First-principles data

amorphous ZrO2, Rh on Zr's site by HSE06 hybrid DFT (remark: this method missed its lab check; a learned potential made the glass; often inside a band) -> standard deviation of the site distribution of vertical levels for the -2 to -3 transition, referenced to the valence band top 0.12 eV